Calculated properties

ωB97M-V//r2SCAN+rVV10 with a CCSD(T) cluster correction predicts that the etch step (*NH)3SiF + H2O(g) → (*NH)2SiF(OH) + *NH2 (H2O breaking the Si-N back bond; NH in place of three of the site's O neighbours) on hydroxylated (101) surface of α-cristobalite SiO₂ with 4.9 single silanol groups nm⁻² (A = 1.63 nm² per surface cell) (remark: not checked against measurements) has an adsorption energy before reaction (negative if bound) of -0.67 eV and a ΔE from the separated reactants to the product of -0.01 eV.